Computed values

r2SCAN predicts that a (100)-oriented HfZr2Cr2N5 surface [C2/m, #12] (10.4 Å thick) has a magnetic moment of 0.63 μ_B/atom.
PBEsol predicts that a neutral C interstitial defect (C_i) in Fe3Co2Ni7 [Amm2, #38] (24-atom simulation cell) has a mean density of states in a window of roughly ±0.4 eV centred on EF of 0.808 states/eV per atom, a spin polarization around the Fermi energy of -47.85 %, a M_tot per cell of 29.48 μB and a highest spin moment of any atom of 2.830 μB.
r2SCAN predicts that Ga4P3Sb [R3m] has an a-axis lattice constant of 3.972 angstrom and a unit-cell parameter c of 39.05 angstrom.
r2SCAN predicts that Ba2PtGa [R3m, #160] has a mean density of states in a window of roughly ±0.4 eV centred on EF of 0.870 states/eV per atom.
PBEsol predicts that the (010) surface of V5Mn6Ge [Cmmm] (6.0 Å film) (remark: doubtful) has a surface energy γ of 3.58 J/m^2.
HSE06 gives PbGeTeO6 [P312, #149] an electron band mass of 0.40 m₀.
r2SCAN+SOC predicts that the (110) surface of HfRuSb [F-43m] (4.4 Å film) has a mean density of states in a window of roughly ±0.2 eV centred on EF of 1.054 states/eV per atom.
HSE12s gives RbKCaH4 [I4mm, #107] (remark: doubtful) a hole eff. mass (directional harmonic avg.) of 2.170 m₀.
HSE06 gives a neutral Si vacancy in Tl2HgSiSe4 [I-42m] (32-atom cell) a computed width of the largest electronic gap close to EF of 1.221 eV and a computed energy gap between occupied and unoccupied states of 1.221 eV.
r2SCAN predicts that a Re dopant on a Sc site (Re_Sc) in B1 ScSe (Re doping level: 12.5%) has a mean density of states in a window of roughly ±0.4 eV centred on EF of 0.458 states/eV per atom.
SCAN gives Al4PAs2Sb [I-4, #82] (remark: doubtful: it includes the strain energy of another functional's geometry) a ΔHf of -0.51 eV/atom.
HSE12s predicts that a neutral missing Sb atom (v_Sb) in Sc2Ti2BiSb [I4mm, #107] (30-atom simulation cell) has a mean density of states in a window of roughly ±0.4 eV centred on EF of 0.897 states/eV per atom.
r2SCAN predicts that the (001) surface of Ti3Ga2N [P4132] (8.5 Å film) has an average distance from each atom to its closest neighbor of 2.192 angstrom, a vertical distance between the film's topmost and bottommost nuclei of 7.786 angstrom and a minimum interatomic distance of 1.869 angstrom.
PBEsol predicts that a neutral Nb self-interstitial (Nb_i) in Y2TaNbSi2 [P-4m2, #115] (24-atom supercell, referenced to the pure elements) has an E_form of 4.03 eV.
r2SCAN predicts that the (001) surface of SrTiF6 [Fm-3m] (12.8 Å film) has a surface energy γ of 0.29 J/m^2.
GW (G0W0 from r2SCAN) gives MgCdZn6S8 [P-42m, #111] a computed width of the largest electronic gap close to EF of 3.509 eV and a computed energy gap between occupied and unoccupied states of 3.509 eV.